{"formula": "ThCo", "sg": "#63", "xc": "r²SCAN+rVV10", "shear modulus [GPa]": 23, "Young's modulus [GPa]": 65}